Computed values

With DFT (PBEsol), we obtain for Mn3 N2 in #139 (ε_[001] = +1.5%, uniaxial) (remark: not the ground state) an average strain perpendicular to the loading direction of -0.420 %. Calculations on Co5Ni3Fe2 in Amm2 with hybrid DFT (HSE06) yield a theoretical E_g of 0.00 eV. With r²SCAN+rVV10, we obtain for C1 Hg1 N2 in #14 (under an applied pressure of 4 GPa) a directionally averaged hole effective mass (harmonic mean) of 1.362 m_e. With hybrid DFT (HSE06), we obtain for Al5 As3 Bi3 In1 in #156 a theoretical E_g of 0.21 eV. With DFT (r2SCAN), we obtain for Hf5Ag3 in P4/mmm a cell volume per atom of 20.1 Å³ per atom. Calculations on Fe2 Ni2 Pt3 in #8 with rMS-RPBEl yield a total magnetic moment per atom of 1.19 Bohr magnetons per atom. Calculations on Mg1 Pt4 Sn2 Sr1 in #166 with v2-sregTM yield an electronic DOS in a window of about ±0.2 eV centered on the Fermi energy of 0.353 states/eV per atom. Calculations on beta-KrF₂ with SevenNet-l3i5+D3(BJ) (machine-learned potential) yield a cell volume per atom of 21.4 Å³ per atom.